Computed values

[PBEsol] Zn5SnSe4Te2 [No. 25]: density of states N(E) averaged over approximately EF ± 0.4 eV = 0.335 states/eV per atom